Computed values

According to LAK on r²SCAN geometries, an O atom (bonded to 2 In and 2 Zn; 3.30 Å from the defect) at an O vacancy holding two H (charge +2; as one H on metal and a hydroxyl; the missing O was bonded to 2 In and 2 Zn; nearest metals Zn at 1.8 Å, In at 2.4 Å, In at 2.4 Å, Zn at 2.8 Å and Zn at 3.6 Å) in amorphous In-Zn oxide (In:Zn = 1:5) (remark: such values missed their lab check; a learned potential made the glass) has an electric quadrupole coupling constant C_Q of the O-17 nucleus of 4.03 MHz.

At the r2SCAN level, a Zn atom (with a share of the trapped electrons; neighbours O at 2.05, 2.11, 2.11 and 2.33 Å; nearest metal Ga at 2.41 Å; 5.27 Å from the defect) at interstitial H (charge -1; as a hydroxyl; nearest metals Ga at 2.3 Å, In at 2.6 Å, In at 2.8 Å, In at 2.8 Å and Ga at 3.0 Å) in amorphous oxide with a metal composition of In:Ga:Zn = 3:1:2 (remark: not checked against measurements; a learned potential made the glass; it may ionize in a larger cell; metals trap two of the electrons, and in HSE06 such forms are almost never as stable as charge +1; without the cell's charged background, about 0.2 eV higher per unit of positive charge; with the core hole its sign may differ) shows a Zn 1s binding energy shift without final-state effects, relative to the Zn average in the defect-free film of 0.37 eV and a Zn 1s binding energy shift in the initial-state approximation, relative to the same atom without the defect of 0.22 eV.

According to HSE06 on r²SCAN geometries, orthorhombic Pmc2₁ MgZnO2 with Ce at 2.6×10²¹ cm⁻³ on 12.5% of Mg sites (chemically ordered alloy, periodic neutral impurities, r2SCAN lattice of the undoped host, spin-orbit coupling neglected) (remark: this method missed its lab check; the Fermi level is uncertain) has an ε_F − ε_v of 5.263 eV and an energy upshift ΔE of the fundamental absorption edge of 1.447 eV.

According to r²SCAN ΔSCF on HSE06 geometries, an O atom (bonded to 4 Al at 1.78 to 2.13 Å; 3.4 Å from the defect's centre; 5.1 Å into the amorphous Al2O3 from the interface at the C face (000-1) of 4H-SiC) at an O vacancy (charge +2; 5.3 Å into the amorphous Al2O3 from the interface at the C face (000-1) of 4H-SiC) in a stack of Al2O3 on a 4H-SiC(0001) substrate (remark: atoms' shifts narrowly missed their lab check; one small model of the interface; includes a wider rearrangement of the stack) has an O 1s CLS vs. the same atom with the defect absent of 0.98 eV.

At the HSE06 on r²SCAN geometries level, Cu_Si at the Si core of the vacancy-type Frank partial dislocation in C1 Si1 (P6_3mc, no. 186) (4H polytype, b = 1/4[0001], ξ along ⟨11-20⟩, faulted (0001) plane, lowest-energy core among those searched, 12.3 Å line length per defect) (remark: the same calculation in r2SCAN missed its lab check in Si; the clean core has a lower form, which was corrected for) shows a binding energy to the dislocation in charge state -1 (positive = attractive) of 3.20 eV and a binding energy to the dislocation in charge state 0 (positive = attractive) of 3.44 eV.

At the DLPNO-CCSD(T)/CBS//B3LYP-D4 plus ωB97M-V/SMD solvation level, Si–Si hydrolysis of SiH(SiH3)(OH)-SiH3 (silicon cluster model, aqueous, NH3-assisted) (associative attack at 1 molar etchant, with 3 more water molecules included explicitly) (remark: this method missed its lab check) shows a relative Gibbs energy of the pre-reactive complex (25 °C, separated reactants as zero) of 22.7 kJ/mol, a ΔG‡(TS1) vs. separated reactants (Si–O formation + H transfer, 25 °C) of 57.8 kJ/mol, a ΔG of the first intermediate (adduct) vs. separated reactants at 25 °C of 51.8 kJ/mol, a Gibbs free energy of TS2 (Si–Si bond cleavage) relative to the separated reactants at 25 °C of 64.7 kJ/mol, a relative free energy of the bond-cleaved second intermediate bearing a new group on its center (25 °C, sum of isolated reactants set to zero) of 46.7 kJ/mol and a ΔG(separated reactants → H-transfer TS3) at 25 °C of 52.4 kJ/mol.

At the r2SCAN level, an H atom (of a hydroxyl; nearest O at 0.967 and 2.26 Å; its O has In at 2.18 Å (which has 6 O), In at 2.19 Å (6 O)) at an O vacancy holding two H (charge +2; as one H on metal and a hydroxyl; the missing O was bonded to 2 In and 2 Zn; nearest metals Zn at 1.9 Å, In at 2.4 Å, Zn at 2.7 Å, In at 2.7 Å and Zn at 3.1 Å) in a-InZnO (In:Zn = 1:2) (remark: such values missed their lab check, which had only other elements; a learned potential made the glass) shows a ²H C_Q of 0.296 MHz and an EFG asymmetry parameter η of 0.06.

At the RPBE on rescaled r²SCAN geometries level, an unsupported (100) film with a thickness of 1.06 nm, made of N1 Ti1 (Fm-3m, no. 225) (5-atomic-layer slab, ordered Cl adsorption on the top side at a coverage of 5.6 × 10¹⁴ atoms/cm², conduction along [011] at 300 K) (remark: not checked against measurements) shows a ballistic conductance per unit width of 15.3 G₀/nm, a ballistic conductance per unit area of 1.11 ×10¹⁵ S/m², a ballistic conductance per unit area normalised by its bulk value of 0.902, a fraction of bulk conductivity at the same constant scattering time of 0.785 and a ballistic conductance normalized to the clean-film value in the same crystallographic direction of 0.880.

At the HISS level, a Zn dopant on an In site neighboring a vacant In site in bixbyite In2O3 (Ia-3, no. 206) (first In site 6-coordinate by O, mean 2.18 Å, second In site 6-coordinate by O, mean 2.19 Å, spin-only moments 4 μB (charge +2) and 3 μB (charge +1)) (remark: the same atoms are lower as another defect; the spin is unsure; from an extrapolated curve; such barriers missed their lab check, and real ones can be far lower) shows a height of the crossing point above the initial-state minimum in the configuration coordinate diagram, electron capture at q = +2 of 0.37 eV.

According to PBEsol (partly with r²SCAN force constants) + T-matrix and Boltzmann transport, a Cu dopant on a Hf site in monoclinic HfO2 (charge -2, 1 unpaired electron, off-site Cu, no free-carrier scattering, 1×10²⁰ cm⁻³, direction-averaged) (remark: the same calculation in r2SCAN missed its lab check on dopants that give free carriers; the defect's scattering is probably a little low; leaves out scattering by the defect's spin or reorientation; the host's anharmonic force constants fit less well than usual) has a relative decrease in lattice thermal conductivity κ_L at 300 K of 23 % and an excess thermal resistivity at 300 K of 23 m K/kW.

At the rev-vdW-DF2 level, I in place of one Sc atom 2.6 Å below the Sc-terminated ScSi(010) surface (axes c < a < b) (remark: this method missed its lab check on pure metals) shows an E_sub (I from HI(g) − ½H2(g), Sc to Sc(s)) of 3.75 eV.

At the binary-encounter-Bethe (BEB) theory on G0W0 levels//ωB97X-D3(BJ) level, gaseous GaCl(OEt) (name: chloro(ethoxo)gallium) (remark: not checked against measurements) shows an electron impact energy at maximum σ_ion of 76 eV.